First-principles data

crystal	symmetry	method	electronic dielectric permittivity εel (r2SCAN meta-GGA)
Na6HgTe3	I4/mmm	r2SCAN	5.51
tetragonal HgBeTe2	I-42d	r2SCAN	9.46
orthorhombic GaAl2N3	Cmc21	r2SCAN	4.57
rhombohedral LiZn2PSe	R3m	r2SCAN	7.53